| Formula | Symmetry | Case | Functional | Remark | Result |
|---|---|---|---|---|---|
| tetragonal Cu1 Ga1 Hf4 | P4/mcc, tetragonal | - | PBEsol | - | calculated band gap 0.00 eV |
| TiO₂-II | Pbcn, orthorhombic | Rh incorporated on the Ti sublattice (Rh_Ti), 1 out of 8 | PBEsol+DMFT | - | largest lasting moment of a d shell in the paramagnet 0.776 μB; largest instantaneous moment of a d shell 1.395 μB |
| Ca2Pd2Si | Fdd2 | - | PBEsol | - | density of states within about 0.4 eV of the Fermi level 0.414 states/eV per atom |
| tetragonal Co1 Cu2 Ru1 Ti4 (110) | P4mm, tetragonal | 10.8 Å thick film | r²SCAN | doubtful | density of states within about 0.2 eV of the Fermi level 0.775 states/eV per atom; spin polarisation near the Fermi level -1.16 %; largest spin moment on one atom 1.613 μB |